| Compound | Symmetry | Case | Functional | Remark | Result |
|---|---|---|---|---|---|
| Co at the coherently matched interface of an h-BN bilayer with Cu(111) | - | most stable interstitial configuration, interfacial area of 0.66 nm² per solute, 1:1 surface-cell matching, rotated 0°, strains of 0.7% and 0.7% applied to BN | r2SCAN+rVV10 | not checked against measurements; an idealized interface, with no sites tried inside the BN | ΔE$_{seg}$ (bulk Cu substitutional reference, negative = exothermic segregation) 1.01 eV |
| 2H-tungsten diselenide | #194 | P$_{Se}$-Nb$_{W}$ associate, 2H polytype, at the measured lattice, charge 0, Cs symmetry, local vibrational mode: the highest of 3 | GGA-PBEsol | - | harmonic wavenumber 368 cm^-1 |
| surface reaction Si$_3$H$_8$_ad → SiH$_3$SiH$_2$SiH$_2$_ad + H_ad on Si-terminated NiSi$_2$(111) in the presence of 15.6 coadsorbed Ni per nm² | - | slab cell with a surface area of 1.15 nm² | r2SCAN+rVV10//rev-vdW-DF2 | not checked against measurements; an adsorbate has partly split; it may split as it lands; an adsorbed state may be short-lived | ΔE$_r$ (each adsorbed species calculated separately) -0.68 eV |
| hafnium oxide | #29 | Zr$_{Hf}$-La$_{Hf}$ associate, charge 0, spin 1/2, about C1 symmetry, nucleus: Zr with 7 O at 1.98 to 2.31 Å, part of the defect, 3.69 Å from the atom with the most spin | HSE | a lower, rearranged state exists; the isotropic part is numerically unsure by about 3 MHz; the electron may be partly the host's own; the isotropic part lacks core polarization | ⁹¹Zr Fermi contact term A$_{iso}$ 0.19 MHz |
| B-on-Si substitutional center near the interface of SiO$_2$ with the polar basal planes of 4H-SiC | - | site bound to 4 C in 4H-SiC, 1.5 Å from interface 2, where its (000-1) carbon face meets SiO$_2$ | r²SCAN | one site in one model; shallow levels aren't counted | favored charge state with the Fermi energy at the 4H-SiC VBM 1 e; equilibrium charge state at E$_F$ = E$_C$ in 4H-SiC -1 e |
| gallium phosphide | - | Zn$_{Ga}$-S$_{P}$ associate, charge 0, atom: S with 3 Ga at 2.40 to 2.41 Å and 1 Zn at 2.49 Å, part of the defect | r²SCAN | - | ground-state q$_{Bader}$(S) -0.88 e |
| Ti–N bond cleavage in TiF$_3$-NHTi(OH)$_3$ (a cluster model of an oxidized titanium nitride surface) by HF$_2$⁻ in aqueous solution | - | 3 additional explicit waters, etchant concentration 1 mol/L, via initial coordination of the entering group to the metal | LC-ωPBE-D3(BJ)/SMD//B3LYP-D4 | this method missed its lab check; the change with temperature is unreliable; the metal has fewer neighbors than in many solids, so may react far more easily than its film; the metal may hold too few waters; ωB97M-V's barriers on metals are below measured ones; forms with a further bridge, which can be much lower, were left out | lg(k/s⁻¹) per bond from Eyring theory at 80 °C and c(etchant) = 1 mol/L 4.3 |
| gas-phase dissociation W(CO)5(thf)⁺ → W(CO)5⁺ + THF | - | thf: tetrahydrofuran | ωB97M-V//ωB97X-D3(BJ) | not checked against measurements; far from the other functionals | ΔE of dissociation at 0 K 2.30 eV |
| reaction Ir(EtCp)(CO)2* → Ir(CO)2* + (EtCp)* on Ir(111) precovered with 5.6 NH per nm² | - | slab cell with a surface area of 1.61 nm² | harmonic transition-state theory on optB88-vdW//rev-vdW-DF2 | the same calculation in rev-vdW-DF2 missed its lab check on clean surfaces' barriers; the layer has a lower arrangement that the search missed; the barrier may be too high, as the path starts above the reactants' lowest state; the layer rearranges into a higher form than its reference, and a lower one may exist; the search may have missed a lower arrangement of the layer; no saddle, and the path may rise further; may be too fast, as any rise to the separated fragments isn't counted | log10 of the reactive sticking coefficient at 300 °C, neglecting site blocking by the layer 0.0 |
| diffusion of the interstitial H along the coincidence interface of C54 TiSi2(001) with Si-terminated 3C-SiC(111) | - | 3 surface cells matched to 7, twisted by 10.7°, SiC under 1.6% and 1% strain, shortest axis taken as a and longest as c | r²SCAN | this method missed its lab check; an idealized interface | migration activation energy E$_a$,m parallel to [110] 0.78 eV; migration energy barrier for the in-plane direction perpendicular to [110] 0.78 eV; lowest-direction migration energy relative to bulk 0.39 eV; migration barrier in the easiest direction minus the bulk's, plus the segregation energy 0.10 eV |
| Si dangling bond (backed by two O and one Si) with added S near the interface of SiO2 on Si(001) (model 2) | - | 0.9 Å into the a-SiO$_2$ from interface 1 | HISS | one site in one model; the defect moves or rebonds away from this site; the site was built around H, so may be tight; a lower structure may be missing; the passivant also bonds to other atoms; not checked against measurements | binding energy E$_b$ referenced to an isolated S atom, positive for a bound state, with the defect charge unchanged at +1 0.40 eV |
| trinickel silicide | #221 | cobalt diffusion by exchange with a vacancy, Ni-site species + V_Ni pair, chemical-potential range cut off by elemental precipitation or spontaneous vacancies, stability against other compounds not imposed | PBEsol on r2SCAN geometries | the same calculation in r2SCAN missed its lab check; an upper bound; diffusion in real samples may be far faster | activation energy for diffusion including vacancy formation in the nickel-rich limit 2.94 eV; activation energy for diffusion including vacancy formation in the silicon-rich limit 2.23 eV |
| indium phosphide | - | P$_{In}$-C$_{P}$ associate, charge-state-specific ground-state geometry | HSE | - | thermodynamic transition level ε(+1/0) relative to the valence band maximum at a hydrostatic volumetric strain of -1.5% 1.319 eV; thermodynamic transition level ε(+1/0) relative to the valence band maximum at a hydrostatic volumetric strain of +1.5% 1.250 eV; ε(+1/0) − E$_{VBM}$ at -2% (001) biaxial strain, lowest-energy orientation 1.219 eV; ε(+1/0) − E$_{VBM}$ at +2% (001) biaxial strain, lowest-energy orientation 1.064 eV; (+1/0) charge transition level above the VBM at -1% strain under uniaxial stress along [110], most favorable defect orientation 1.219 eV; (+1/0) charge transition level above the VBM at +1% strain under uniaxial stress along [110], most favorable defect orientation 1.216 eV |
| hydroxylated wurtzite ZnO(10-10) with 3.0 terminal OH, 3.0 bridging OH and 3.0 H$_2$O per nm² | - | reaction O-H* + GaMe3 → O-GaMe2* + CH4 (first ligand exchange), in-plane supercell area 1.34 nm² | r2SCAN+rVV10 | not checked against measurements | energy of adsorption before reaction, with negative values for bound states -1.05 eV; energy change on going from the separated reactants to the separated products -2.14 eV; energy of reaction from isolated reactants to adsorbed products, before any product desorbs -2.38 eV; energy needed to release the adsorbed product into the gas phase 0.24 eV |
| Ti substituting for Sc at the coincidence interface of Al3Sc(111) with Ti-terminated TiN(111) | - | substituting for Sc 3.6 Å from the interface plane, one solute atom per 0.87 nm², matched at 1:4 surface cells, rotated by 0°, TiN strained by -3.4% and -3.4% | r²SCAN | not checked against measurements; an idealized interface, with no sites tried inside the TiN | solute binding energy relative to a substitutional site in bulk Al$_3$Sc, negative if bound 0.04 eV |
| O_i in a-In-Ga-O (In:Ga = 1:2) | - | site hosting a peroxide anion at net defect charge 0, cation–O distances 1.95 Å (Ga) and 2.18 Å (In) for one atom, 2.14 and 2.15 Å (both In) for the other, electron chemical potential at the CBM, ½O$_2$ reference state | r²SCAN | a learned potential made the glass; not checked against measurements, and a related check on crystals missed; one site in one model; includes a lasting rearrangement of the glass | energy required to form the defect in charge state -2 -1.32 eV |
| surface reaction SiHCl$_3$_ad → SiCl$_3$_ad + H_ad on Si-terminated NbSi$_2$(10-12) in the presence of 9.1 coadsorbed Cl per nm² | - | slab cell with a surface area of 1.53 nm² | harmonic transition-state theory on RPBE//rev-vdW-DF2 | the surface itself rearranges; the layer rearranges into a lower form than its reference; an adsorbed state may be short-lived; the layer has a lower arrangement that the search missed; counts from the reactant's rearranged layer; the top may be too high, as its layer is in a higher form than the reactant's; the search may have missed a lower arrangement of the layer; may include a further rebuilding of the surface; may be too fast, as any rise to the separated fragments isn't counted; the reactant is unbound in this method, so this means little | log10 k$_{fwd}$ (s⁻¹) at 200 °C -17.1; log10 k$_{fwd}$ (s⁻¹) at 300 °C -11.9; log10 k$_{fwd}$ (s⁻¹) at 400 °C -8.3 |
| gas-phase dissociation CoF(iPr-amd)⁺ → Co(iPr-amd)⁺ + F | - | iPr-amd: N,N'-diisopropylacetamidinato | ωB97M-V//ωB97X-D3(BJ) | not checked against measurements; a ground state's spin is unsure | ΔE of dissociation at 0 K 3.86 eV |
| silicon | #227 | vacancy-type Frank partial with interstitial Mo at its core,, Burgers vector 1/3⟨111⟩, line along ⟨110⟩, fault plane (111), core structure: 5/7 ring, with every atom fourfold, one defect per 15.4 Å of line | r²SCAN | this method missed its lab check | segregation energy to the dislocation with E$_F$ at VBM + 0.15 eV, sign chosen so that positive means attraction 1.15 eV; segregation energy to the dislocation with E$_F$ at VBM + 0.54 eV, sign chosen so that positive means attraction 1.13 eV |
| amorphous In-Zn oxide (In:Zn = 1:3) | - | O atom (bonded to 4 Zn; 3.52 Å from the defect) at an O vacancy (charge +2; the missing O was bonded to 1 In and 3 Zn; nearest metals Zn at 2.2 Å, Zn at 2.2 Å, In at 2.6 Å, Zn at 2.6 Å and Zn at 3.5 Å) | r²SCAN | such values missed their lab check; a learned potential made the glass | oxygen-17 quadrupolar coupling C_Q 2.52 MHz; electric-field-gradient (EFG) asymmetry η 0.67 |
| solid Os(C5Me5)H5 | - | molecular P21212 phase with a 4-formula-unit primitive cell | rev-vdW-DF2 | - | Os-C bond length (avg.) 2.273 Å; nearest C–H distance between neighboring molecules 2.69 Å; nearest H–H distance between neighbouring molecules 2.22 Å; nearest C–C distance between neighbouring molecules 3.74 Å; nearest Os–C distance between neighboring molecules 4.26 Å |
| amorphous In-Ga-Zn oxide (In:Ga:Zn = 2:3:1) | - | In atom (bonded to 5 O; 3.96 Å from the defect) at an O vacancy holding one H (charge +1; as H on metal; the missing O was bonded to 3 In and 1 Ga; nearest metals In at 2.3 Å, In at 2.4 Å, Ga at 2.4 Å, In at 2.5 Å and Ga at 2.8 Å) | r²SCAN | not checked against measurements; a learned potential made the glass; without the cell's charged background, about 0.2 eV higher per unit of positive charge; with the core hole its sign may differ | initial-state indium 1s core-electron binding energy minus its mean value in the film without defects 0.27 eV; In 1s BE shift (initial state only, same atom, defective minus pristine) 0.03 eV |
| pristine (10-10) facet of Ru | - | ordered monolayer of the carboxylic acid C9H18O2 (R-COOH → RCOO* + ½ H2, R = octyl), molecules packed at 3.49 per nm², 2 to a cell | optB88-vdW on rev-vdW-DF2 geometries | this kind of calculation missed its lab check; such changes were mostly too negative; noisy by about 0.05 eV | ΔΦ -1.19 eV |
| α-cristobalite SiO$_2$(101) surface with 4.9 single silanols/nm² | - | etch step (*CH2)Si(CH3)3 + HCl(g) → *CH3 + SiCl(CH3)3(g) (HCl breaking the last Si-C back bond), A$_{cell}$ = 1.63 nm² | r2SCAN+rVV10 | - | interatomic distance between the newly bonded C and H atoms in the product 1.09 Å |